Computed values

[rev-vdW-DF2] Ca2CdBr6 in R-3: ΔHf = -1.68 eV atom⁻¹